Simulation summary

We ran BLYP on ZrIrCo4 in F-43m and found that its total magnetic moment per atom is 1.00 μ_B/atom.
When Ti3Ir2PdZnIn2 in No. 38 (cell parameters taken from Zr3Ir2PdZnIn2) is calculated with LDA, the DOS near EF (about ±0.2 eV) is 0.758 states/eV per atom.